DFT results

- interstitial H near the interface of amorphous Al2O3 on amorphous In3GaZn2O8, 0.2 Å into the amorphous Al2O3 from interface 2, bonded to 1 O at charge +1, bonded to 1 Ga at charge -1: TASK (remark: one site in one model; one charge is only metastable; the H stays a proton, with its electrons on the stack's own atoms; the same calculation in HSE06 missed its lab check) (+1/0) charge transition level above the VBM of amorphous In3GaZn2O8 4.44 eV